First-principles data

At the r2SCAN+rVV10 level, Si on Zn's site in ZnTe (F-43m) shows a distance from the Si atom to its nearest neighbour, Te (charge 0) of 2.67 Å, a displacement of the Si atom from the lattice site (charge 0) of 1.82 Å, a distance from the Si atom to its nearest neighbour, Zn (charge -2) of 2.41 Å and a displacement of the Si atom from the lattice site (charge -2) of 2.26 Å.
At the r2SCAN level, substitutional W at the In site with added H near the interface between amorphous Al2O3 and bixbyite In2O3(001) (0.9 Å away from interface 1, within the bixbyite In2O3) (remark: one site in one model; the passivant doesn't stay bonded at the defect; its depth differs with its charge; this method missed its lab check) shows a O-H bond length (charge state +4) of 0.974 Å, a harmonic O-H stretch wavenumber (charge state +4) of 3569 cm-1, an anharmonic O-H stretch wavenumber (charge state +4) of 3352 cm-1, a harmonic O-D stretch wavenumber (charge state +4) of 2599 cm-1 and an anharmonic O-D stretch wavenumber (charge state +4) of 2483 cm-1.
According to HSE06+rVV10 on r2SCAN+rVV10 geometries, one Sb atom on free-standing monolayer 1H-WS2 with two S vacancies, one in each face and as close as they can be (remark: not checked against measurements) has a barrier to pass through the sheet from where it lands of 4.00 eV.
At the vdW-DF2 level, Mo(NtBu)2(NMe2)2 adsorbed on TiN(111), with a full layer of O in the places of the next N (not dissociated, surface concentration 0.68E14 cm-2) (remark: an idealized termination; a bond of the surface opens) shows a shortest bond from adsorbate N to surface Ti of 2.11 Å.
At the PBEsol ΔSCF on r2SCAN geometries level, Si-site Al in sinoite (disilicon dinitride oxide) (charge -1, atom: N with 2 Si at 1.68 Å and 1 Al at 1.83 Å, 1.8 Å from the defect) (remark: such values missed their lab check) shows a core-level N 1s binding-energy shift (relative to the perfect crystal) of -1.53 eV.
According to LDA, perovskite SrTiO3 with 1 Al substituting for Ti and 1 H interstitial per 4 formula units (lowest-energy configuration found, zero stress, space group P1, pseudocubic axes a ≤ b ≤ c, single-domain response at 0 K and constant strain) (remark: the same calculation in r2SCAN+rVV10 missed its lab check; the cell is polar, so this may be a frozen ferroelectric's response; omits the quantum motion that keeps real SrTiO3 non-polar) has a lowest principal static permittivity of 43.3, a middle principal static permittivity of 70.6 and a highest principal static permittivity of 186.
At the CCSD(T)//ωB97X-D3(BJ) level, the gas-phase dissociative electron attachment e⁻ + BHMe2 → BHMe⁻ + CH3 (remark: not checked against measurements) shows a thermochemical threshold energy at 0 K of 4.34 eV.
At the rev-vdW-DF2//r2SCAN+rVV10 level, AlMe3 adsorbed on bare rutile SnO2(110) (coverage 0.78 per nm², reacted: split into AlCH3 (on O) and C2H6 (unbound), 2 Al-C bonds opened and 1 C-C bond formed) (remark: not checked against measurements; electrons probably enter the slab's conduction band, so it's sensitive to the cell and method; depends on the slab's thickness; counts from the monomer, though the vapour can be largely dimers; other products may be lower) shows a reactive adsorption energy from the gas (negative if exothermic) of -4.29 eV.
According to ωB97M-V//ωB97X-D3(BJ), gaseous SiH2(NiPr2) (name: (diisopropylamido)dihydridosilicon) (remark: not checked against measurements) has a vertical ionization energy of 6.71 eV, an adiabatic ionization energy of 5.92 eV, a vertical electron affinity of 0.37 eV, an adiabatic electron affinity of 1.17 eV and an anion vertical detachment energy of 1.91 eV.
According to transition-state theory on rev-vdW-DF2//r2SCAN+rVV10, the reaction SiMe2(NMe2)2 → C6H17N2Si* + H* (by C-H scission; SiMe2(NMe2)2 = bis(dimethylamino)dimethylsilane) on clean (001) surface of C54-type TiSi2 (in-plane cell area 1.57 nm², pressure of the gas 10 Pa) (remark: this method missed its lab check on sticking probabilities; the slab has a lower form) has a Arrhenius activation energy of the reaction from the adsorbed state (250 °C) of 0.73 eV, a log10 of the rate constant of the reaction from the adsorbed state in s⁻¹ (250 °C) of 5.0 and a log10 of the reaction probability per collision (250 °C) of -3.8.
At the DD-r2SCAN level, interstitial H in zinc-blende GaP (F-43m) (in its lowest form at each charge) (remark: not checked against measurements) shows a transition level above valence band (+1/-1) of 1.31 eV, a pressure coefficient of the transition level's height above the valence band (+1/-1) of -28 meV/GPa and a pressure coefficient of the transition level's depth below the conduction band (+1/-1) of 10 meV/GPa.
At the ωB97M-V without VV10//ωB97X-D3(BJ) level, gaseous TiF2(NH3) (name: amminedifluorotitanium) shows a dipole moment of 5.62 D.
According to scalar-relativistic PBE0, an isolated pair of neutral F and Ru atoms (lowest electronic state found, relative to the separate atoms) (remark: not checked against measurements) has an interaction energy (1.1 Å apart) of 27.28 eV, an interaction energy (1.2 Å apart) of 14.66 eV, an interaction energy (1.3 Å apart) of 6.621 eV, an interaction energy (1.4 Å apart) of 1.738 eV, an interaction energy (1.5 Å apart) of -1.088 eV and an interaction energy (1.6 Å apart) of -2.622 eV.
According to ωB97X-D3(BJ), gaseous Rh(OAc)⁺ (doublet, cation of: (acetato)rhodium) has a zero-point energy of 1.399 eV and a highest harmonic wavenumber of 3199 cm-1.
According to harmonic transition-state theory on optB88-vdW//rev-vdW-DF2, the reaction Ta(NH3)Br* → Ta(HBr)(NH2)* on N-terminated ε-TaN(10-11) (remark: the same calculation in rev-vdW-DF2 missed its lab check on barriers) has a log10 of the forward rate constant in s⁻¹ (200 °C) of -5.8, a log10 of the forward rate constant in s⁻¹ (300 °C) of -2.4, a log10 of the forward rate constant in s⁻¹ (400 °C) of -0.1 and a log10 of the backward rate constant in s⁻¹ (300 °C) of 9.8.
According to r2SCAN, SiGe (space group F-43m) doped with 3.7×10²⁰ cm⁻³ P occupying 1.56% of the Ge sublattice (ordered alloy, neutral dopants in a periodic supercell, undoped r2SCAN lattice parameters, without SOC) (remark: not checked against measurements) has an energy of the conduction valley at L relative to the band edge (undoped host) of 0.421 eV and a change on doping in the energy of the conduction valley at L relative to the band edge of -0.035 eV.